Calculated properties

We ran PBEsol0 on Ti6Tl2O (Fm-3m) (remark: doubtful) and found that its theoretical smallest direct gap is 1.090 eV.

When Sr2NbIrO6 (Fm-3m) is calculated with LDA (VWN), the theoretical smallest direct gap is 1.466 eV.

When a 2D slab of ordered GeSe0.5Te0.5 is calculated with evGW0@r2SCAN, the theoretical smallest direct gap is 1.131 eV.

We ran optPBE-vdW on Mg3Al2O6 (R3m) and found that its theoretical smallest direct gap is 3.989 eV.

When C4Se6 (P2_1/c) is calculated with CAM-B3LYP, the theoretical smallest direct gap is 4.533 eV.

When Mg3CdF8 (Cmmm) (+1.5% biaxial strain in the (100) plane) is calculated with PBEsol+D3(BJ), the theoretical smallest direct gap is 5.105 eV.

When MgPbZn2Te4 (Amm2) is calculated with DFT-r2SCAN, the theoretical smallest direct gap is 1.687 eV.

When ZrS3 (Cmcm) (pressurized to 3 GPa) is calculated with DD-r2SCANH, the theoretical smallest direct gap is 1.834 eV. Measurements on ZrS3 (ZrSe3 type, P21/m) at ambient pressure find a smallest direct gap of 2.57 eV (single crystal, E perpendicular to b, optical absorption).

When Ti4Ru8SnGe3 (Pm-3m) is calculated with MS2, the theoretical smallest direct gap is 0.228 eV.

When Cu3ScAl2Se6 (C2) is calculated with r2SCAN+D3(BJ)-ATM, the theoretical smallest direct gap is 1.734 eV.

When Ag4TeO4S (P213) (at 10 GPa) is calculated with DFT-r2SCAN, the theoretical smallest direct gap is 1.628 eV.

When C10H18Br2N4S2Sn (P-1) (under uniaxial strain of +1.2% in the [010] direction) is calculated with HISS (remark: doubtful: the cells may differ in a second way, such as a distortion that only some of them made, so their differences needn't come from the stated change), the theoretical smallest direct gap is 5.007 eV and the hole eff. mass (directional harmonic avg.) is 2.953 mₑ.

We ran DFT-HSE06 on Pb3ZrTi2O9 (P4/mmm) and found that its theoretical smallest direct gap is 2.765 eV.

When InAlS2Se (Cmc2_1) ((010) plane strained biaxially by +3%) is calculated with DFT-r2SCAN, the theoretical smallest direct gap is 1.951 eV.

We ran DFT-r2SCAN on BiS2 (C2/m) (at 4 GPa) and found that its theoretical smallest direct gap is 1.540 eV.

We ran DFT-r2SCAN on Sc4GaN5 (I-4m2) and found that its theoretical smallest direct gap is 2.708 eV.

When Bi5Sb3O14 (P-1) is calculated with PBEsol+D3(BJ), the theoretical smallest direct gap is 1.115 eV.

When NaLiTiF6 (P312) is calculated with DFT-HSE06, the theoretical smallest direct gap is 6.974 eV.

When cubic KNbO3 (under uniaxial strain of +1% in the [001] direction) is calculated with DFT-PBEsol, the theoretical smallest direct gap is 2.134 eV.

We ran M06-SX on K3AuSn4 (Pmmn) (pressurized to 1 GPa) and found that its theoretical smallest direct gap is 1.063 eV.

When PtSe2 (P2_1/c) is calculated with DD-RSH-CAM, the theoretical smallest direct gap is 1.861 eV.

We ran rMGGAC on Ca2ZrS2Se2 (I4/mmm) (pressurized to 2 GPa) and found that its theoretical smallest direct gap is 0.612 eV.

We ran MS0 on Cd6ZnS2Se5 (R3m) ((0001) plane strained biaxially by -3.6%) and found that its theoretical smallest direct gap is 0.933 eV.

We ran B3LYP on ordered Zn0.5Hg0.5Se (P2_1/m) (constrained to the ZnHgS2 lattice) and found that its theoretical smallest direct gap is 1.425 eV.

When Sn3Br4I2 (P-3m1) (+2% biaxial strain in the (0001) plane, other dimensions held) is calculated with ωB97X, the theoretical smallest direct gap is 6.620 eV.

When TiO2-II is calculated with r2SCAN+SOC, the theoretical smallest direct gap is 3.045 eV. In experiments on TiO2 (anatase, I41/amd), the smallest direct gap is 3.5 eV.

We ran DD-r2SCANH on AgBC4N4 (P-43m) (under uniaxial strain of -0.8% in the [001] direction) and found that its theoretical smallest direct gap is 8.609 eV.

When CaSeO3 (P2_1/c) is calculated with evGW@r2SCAN, the theoretical smallest direct gap is 7.429 eV.

When C3H3BrN2S3 (P2_1/m) ((001) plane strained biaxially by -1.5%) is calculated with r2SCAN+rVV10, the theoretical smallest direct gap is 1.645 eV.

We ran DFT-HSE06 on K2SBr3F3 (Fmm2) and found that its theoretical smallest direct gap is 2.718 eV and its median photon energy hν for optical transitions is 7.311 eV.

We ran DD-r2SCANH on Al8P5As3 (Amm2) (on the lattice of Al8P5Sb3) and found that its theoretical smallest direct gap is 2.546 eV.

We ran HSEsol on C2N2 (Pbca) (+1% biaxial strain in the (001) plane) and found that its theoretical smallest direct gap is 6.221 eV.